r2SCAN ΔSCF on r2SCAN+rVV10 geometries predicts that a C atom (in C2H6Al; bonded to 3 H and Al) of reacted AlMe3 (split into C2H6Al (on Hf and O) and CH3 (on Hf)) on bare, unpassivated (001) surface of the monoclinic polymorph of HfO2 (adsorption density 0.95 nm⁻²) (remark: its lab check passed, but had no case like this; the surface is metastable, as it has a lower form; other products may be lower) has a C 1s binding energy (referenced to the vacuum level of the adsorbate-free surface, calibrated to one measured line) of 288.93 eV.
PBEsol ΔSCF on r2SCAN+rVV10 geometries gives a C atom (in C2H6Al; bonded to 3 H and Al; one of 2 alike) of the adsorbed product of the step O-SiMe3* + AlMe3 → O-AlMe2* + SiMe4 (earlier: SiMe3(NMe2) binds at O-H and loses NMe2 as HNMe2) on α-cristobalite SiO2(101) with 4.9 single silanols per nm² (coverage 0.61 per nm²) (remark: its lab check passed, but had no case like this; the product may have lower forms) a C 1s binding energy (referenced to the vacuum level of the adsorbate-free surface, calibrated to one measured line) of 289.16 eV.
RPBE ΔSCF on r2SCAN+rVV10 geometries gives a C atom (in CH3; bonded to 3 H, and to 3 Ru of the surface) of reacted AlMe3 (split into C2H6Al (on O and Ru) and CH3 (on Ru)) on Ru(0001) with one hcp-bound O atom per four top-layer Ru atoms (2×2 periodicity) (adsorption density 0.99 nm⁻²) (remark: its lab check passed, but had no case like this; other products may be lower) a C 1s BE (vs. E_F, one-point calibration to experiment) of 283.93 eV.
r2SCAN ΔSCF on r2SCAN+rVV10 geometries gives a C atom (in C5HF6O2; bonded to 3 F and C; one of 2 alike) of reacted hexafluoroacetylacetone (enol) (split into C5HF6O2 (on Mo) and H (on O)) on 0.5 ML O(3-fold hollow)/Mo(110)-(2×1) (adsorption density 0.89 nm⁻²) (remark: its lab check passed, but had no case like this; other products may be lower) a C 1s BE (vs. E_F, one-point calibration to experiment) of 291.19 eV.